| formula | case | theory | remark | result |
|---|---|---|---|---|
| O substituting for C close to the interface of SiO$_2$ with the polar 4H-SiC surfaces | 3.6 Å inside 4H-SiC from interface 2, where its C face (000$\bar{1}$) meets SiO$_2$, site bonded to 4 Si | hybrid DFT (HSE06) | one site in one model; one charge is only metastable; this method missed its lab check | ε(0/-1) − E$_{VBM}$, 4H-SiC 3.41 eV; 0/-1 transition level below the CBM of 4H-SiC -0.27 eV; (0/-1) charge transition level above the a-SiO$_2$ VBM 5.81 eV; trap depth below the conduction band of amorphous SiO$_2$, 0/-1 transition 1.66 eV |
| interstitially incorporated O close to where the Al$_2$O$_3$ film meets the 4H-SiC(0001) substrate | 5.0 Å deep on the 4H-SiC side of interface 2, C-face 4H-SiC(000$\bar{1}$)/Al$_2$O$_3$, 1 C + 2 Si bonds at q = +2, 3 Si bonds at q = -2 | HISS | one site in one model; the same calculation in HSE06 missed its lab check | ε(+1/0) − E$_{VBM}$, 4H-SiC 0.52 eV |